| Compound | Space group | System | measured | Method | Remark | Result |
|---|---|---|---|---|---|---|
| WReS₂Te₂ | P6̄m2 | - | - | rev-vdW-DF2 | - | DOS within ~0.2 eV of E$_{F}$ 0.413 states/eV per atom |
| trigonal ordered Mg$_{0.5}$Zn$_{0.5}$O | #164 | +2.4% axial strain in the [11$\bar{2}$0] direction | - | DFT-r2SCAN | - | hole effective mass (harmonic mean over directions) 1.288 mₑ; strain energy 4.261 meV/atom; uniaxial stress (tension positive) 5.854 GPa |
| t-Te | - | under uniaxial strain of +1.5% in the [11$\bar{2}$0] direction, other dimensions fixed | - | DFT (LDA) | - | frequency of the lowest Γ-point optical mode (negative values denote imaginary frequencies) 78.79 1/cm |
| trigonal Au$_{2}$InSb$_{3}$ | #156 | - | - | rev-vdW-DF2 | - | DOS within ~0.2 eV of E$_{F}$ 0.548 states/eV per atom |
| alpha-quartz O$_{2}$Si | - | +1% axial strain in the [0001] direction | - | Vashishta (force field) | - | strain energy 0.249 meV/atom; uniaxial stress (tension positive) 0.610 GPa |
| orthorhombic CuO$_{2}$ | #63 | - | - | DFT-PBE | doubtful: it includes the strain energy of another functional's geometry | heat of formation -0.03 eV atom⁻¹ |
| rhombohedral AlLaO$_{3}$ | #167 | - | - | DFT-PBEsol | doubtful | frequency of the lowest Γ-point optical mode (negative values denote imaginary frequencies) 26.44 1/cm |
| orthorhombic Bi$_{5}$GaIn$_{5}$P | #25 | - | - | PET-OMat-S (machine-learned potential) | doubtful: it includes the strain energy of another functional's geometry | heat of formation 0.09 eV atom⁻¹ |
| Ag6InSn | Pmm2 | - | - | DFT-PBE | - | volume per atom 19.8 A^3/atom |
| monoclinic HfN$_{8}$Nb$_{7}$ | #10 | - | - | DFT-PBEsol | - | DOS within ~0.4 eV of E$_{F}$ 0.402 states/eV per atom |
| rhombohedral AlInO$_{3}$ | #167 | - | - | DFT-PBEsol | - | heat of formation -2.33 eV atom⁻¹ |
| orthorhombic ordered BaHf$_{0.5}$Ti$_{0.5}$O$_{3}$ | #25 | - | BaHf0.5Ti0.5O3 (alloy, amorphous): optical gap = 4.6 eV (film, direct allowed transition fit, spectroscopic ellipsometry) | DFT-PBE | - | theoretical band gap 2.39 eV |
| monoclinic GeO$_{8}$PbSi$_{2}$ | #5 | - | - | DFT-r2SCAN | - | crystallographic density D$_{x}$ 4.296 g/cm3; average distance from each atom to its closest neighbor 1.672 angstrom; cell length a 6.976 angstrom; b lattice parameter 6.987 angstrom; c-axis lattice parameter 7.359 angstrom; cell angle beta (conventional cell) 90.23 ° |
| tetragonal AsBiGa$_{2}$ | #115 | -1.5% (110) biaxial strain | - | DFT-PBE | without LO-TO splitting | highest Γ-point phonon frequency 211 1/cm |
| hexagonal GeNi$_{2}$ | #194 | - | a = 3.95, c = 5.04 Å (NiAs type, composition may deviate from nominal) | DFT-PBE | - | cell length a 4.028 angstrom; c-axis lattice parameter 5.092 angstrom; crystallographic density D$_{x}$ 8.821 g/cm3; average distance from each atom to its closest neighbor 2.399 angstrom; minimum distance from Ni to its nearest neighbors 2.325 angstrom; longest Ni–neighbour distance in the first coordination sphere 2.651 angstrom |
| tetragonal Ba$_{2}$NbO$_{6}$Sn | #123 | - | - | MACE-MPA-0 (machine-learned potential) | - | heat of formation -2.62 eV atom⁻¹ |